First-principles data

Formula	Symmetry	Theory	Result
TiV2Ru	F-43m	r²SCAN	nearest neighbours (Ti–Ru) 2.64 Å; nearest neighbours (Ti–V) 2.64 Å; nearest neighbours (V–V) 2.64 Å
K4La3NpTe8	R-3m	r2SCAN+rVV10	magnetisation 0.077 T